Computed values

HfZrSeS5 in Pm by r2SCAN+SOC (remark: The undoped crystal's own electrons and holes change the coefficient by 10 μV/K or more up to 10¹⁸ per cm³ at 900 K, and the second set's often at heavier doping and lower temperature too. Those values hang on the gap, and on giving electrons and holes the same relaxation time. r2SCAN usually makes a gap too narrow. HSE06 gives these bands a gap of 1.76 eV) => intrinsic thermopower at 600 K -358 uV/K, intrinsic thermopower at 900 K -312 uV/K